Calculated properties

Fe5Pt4 (space group I4/mmm), (109) surface | r2SCAN meta-GGA | vacuum work function: 4.8 eV
MgNiIn4 (space group Cmcm), (150) surface, no spin | r2SCAN meta-GGA | vacuum work function: 4.1 eV
YCu4Si2 (space group Cmmm), (111) surface | r2SCAN meta-GGA | vacuum work function: 4.1 eV
NiVTe2 (space group Pmna), (010) surface | r2SCAN meta-GGA | vacuum work function: 4.7 eV